First-principles data

* Nb at the coincidence interface of Cu(111) with bcc Ta(110), one solute atom per 0.78 nm², matched at 14:10 surface cells, rotated by 10.2°, Ta strained by 3.1% and -2.7%: r2SCAN (remark: not checked against measurements; an idealized interface, with no sites tried inside the Ta; the conductor would break within itself first) surface segregation energy, substitutional solute in bulk Cu to the Cu fracture surface, negative if bound -0.21 eV